We ran PBE on Ta3NbO10 (Pm) (+4.5% shear strain between [100] and [001]) (remark: doubtful: the differences between the cells may be largely numerical noise or rounding) and found that its hole mass (harmonic mean over directions) is 2.157 m_e.
When Pb3ZrTi2O9 (Pm) is calculated with r²SCAN (remark: doubtful), the hole mass (harmonic mean over directions) is 0.557 m_e.
We ran r²SCAN on Sc3GaO6 (R3) (+3% biaxial strain in the (11-20) plane, other dimensions held) (remark: doubtful) and found that its hole mass (harmonic mean over directions) is 1.401 m_e.
We ran AM05 on Ba2YTaF12 (C222) (under uniaxial strain of +2% in the [010] direction, other dimensions fixed) (remark: doubtful) and found that its hole mass (harmonic mean over directions) is 5.736 m_e.